DFT results

- CdKSbBr3Cl3 (space group P1, no. 1): SCAN+rVV10 (remark: doubtful) hole mass (harmonic mean over directions) 2.286 m_e
- AgNCO (space group Cmcm, no. 63): HSE06+D3 (remark: doubtful: it relaxed to a cell whose proportions differ from the given one's by over 8%) volume 16 Å³/atom
- Bi6Ca4O13 (space group Amm2, no. 38), at a pressure of 5 GPa: r2SCAN meta-GGA volume 15 Å³/atom
- LiCs2SbCl6 (space group Fm-3m, no. 225), with the lattice vectors of Cs2LiYCl6: HSE06 hybrid DFT theoretical band gap 3.8 eV